Simulation summary

Crystal	Symmetry	System	Method	Remark	Result
hydroxylated α-Al$_2$O$_3$(0001) (15.3 bridging OH per nm²) with adsorbed WF$_6$	-	coverage 0.73 per nm², intact	r2SCAN+rVV10	a bond of the surface opens	deformation energy of the surface 1.74 eV; deformation energy of the adsorbate 3.14 eV; interaction energy of the deformed adsorbate and surface -5.77 eV; nonlocal dispersion term of the adsorption energy -0.41 eV
NH on the bare ruthenium (0001) surface	-	coverage 0.99 per nm², intact	rev-vdW-DF2	the same calculation in r2SCAN+rVV10 missed its lab check	adsorption energy (negative if bound) -5.39 eV
low-density a-InGaZnO$_4$ (ρ = 5.24 g/cm³)	-	11 O atoms (those within 4 Å of the defect) at interstitial H (charge -1; as H on metal; nearest metals Ga at 1.6 Å, Ga at 1.8 Å, Ga at 2.6 Å, Zn at 2.7 Å and Zn at 3.4 Å)	r²SCAN	not checked against measurements; a learned potential made the glass; usually not the lowest form at this charge; without the cell's charged background, about 0.2 eV higher per unit of positive charge	mean initial-state O 1s binding-energy shift (relative to the same atoms without the defect) -0.16 eV
180° DW on (21$\bar{3}$0) in wurtzite-type Al$_{0.954}$Sc$_{0.046}$N	-	an IDB* with a kink every 2½ cells, whose step moves those kinks, one random arrangement of 216 sites	r2SCAN+rVV10	-	mean bond length of Al (inside a domain) 1.892 Å; mean bond length of Sc (inside a domain) 2.053 Å; mean bond length of Al (at the wall) 1.887 Å; mean bond length of Sc (at the wall) 2.056 Å
slab model of the monoclinic HfO$_2$ ($\bar{1}$11) surface (P21/c, free-standing, 6 cation layers)	-	bare, doped with 1 N for O and 1 F for O per 44 Å² cell, dopants in the outermost cation layer	r2SCAN+rVV10	not checked against measurements	shortest distance from N to F 4.08 Å; mean change in the bond vectors far from the dopants 0.00 Å
two-atom system of uncharged In and Hg in free space	-	lowest electronic state found, relative to the separate atoms	scalar-relativistic r2SCAN	not checked against measurements	interaction energy (2.6 Å apart) -0.150 eV; interaction energy (2.8 Å apart) -0.301 eV
an isolated pair of neutral Cr and Fe atoms	-	lowest electronic state found, head-on collision, by centre-of-mass energy	scalar-relativistic MP2	not checked against measurements; less sure, as one determinant describes the pair poorly; far from CCSD(T), as second order isn't enough	distance of closest approach (at 3 eV) 1.243 Å; distance of closest approach (at 10 eV) 1.172 Å; distance of closest approach (at 30 eV) 1.063 Å
3C-silicon carbide	F$\bar{4}$3m, no. 216	molybdenum at the silicon position, neutral, 2 unpaired electrons, 1e20 defects/cm³	r2SCAN + T-matrix and Boltzmann transport	this method missed its lab check; leaves out scattering by the defect's spin or reorientation; may not be converged in the phonon mesh	lattice thermal conductivity at 200 K 298 W/(m K); lattice thermal conductivity at 400 K 176 W/(m K); lattice thermal conductivity at 600 K 126 W/(m K)